DFT results

DFT-LDA run on URuSb2 [P4/nmm] finished: density of states N(E) averaged over approximately EF ± 0.2 eV = 1.574 states/eV per atom, spin polarisation in the vicinity of the Fermi level = 55.67 %, maximum atom-resolved spin moment = 1.027 Bohr magnetons
r²SCAN run on Rb2Ag2HfSe4 [C222], on the lattice of Rb2Ag2HfS4 finished: GH = 16.25 GPa, E_VRH = 42.64 GPa, ν_VRH = 0.312, longitudinal sound velocity vl (polycrystalline) = 3.177 km s⁻¹, aggregate shear-wave velocity VS = 1.662 km s⁻¹
TASK run on PbTiO3 [R-3c] finished: strong optical absorption onset E_onset at 10 μm⁻¹ = 3.422 eV, R at 589 nm = 20.72 %, n at 589 nm = 2.671, extinction coefficient κ (λ = 589 nm) = 0.000, n at 193 nm = 2.553, extinction coefficient κ (λ = 193 nm) = 1.341; vs experiment: PbTiO3 (P4mm): refractive index = 2.668 (ceramic, at 633 nm)
GGA-PBEsol run on Li3AsSSe3 [Amm2], Cm atomic arrangement with 42% mixed pairs finished: theoretical VBM–CBM gap = 0.00 eV
optB88-vdW+U run on Ba2CoUO6 [Fm-3m] finished: maximum atom-resolved spin moment = 2.408 Bohr magnetons
BEEF-vdW run on LaTaN2O [P4mm] finished: bulk elastic modulus = 144 GPa
DFT-LDA run on Ta4ZnGaC2 [P-6m2] finished: density of states N(E) averaged over approximately EF ± 0.2 eV = 0.356 states/eV per atom
GGA-PBEsol run on PbGeSeO6 [P312] finished: bulk elastic modulus = 120 GPa
DFT-LDA run on HgMg2S3 [P3m1] finished: effective mass of electrons = 0.15 m_0
GGA-PBEsol run on Na2AgCoCl6 [P-3m1] (remark: without LO-TO splitting) finished: ω_max(Γ) = 356 1/cm
MACE-MPA-0 (machine-learned potential) run on FeNiP [P-62m] finished: formation energy = -0.48 eV per atom
PET-OMat-S (machine-learned potential) run on FeRh2Al3 [P4/mmm] finished: GH = 110.6 GPa, E_VRH = 276.1 GPa, C11 = 319.9 GPa, C12 = 117.9 GPa, C13 = 111.4 GPa, C33 = 321.9 GPa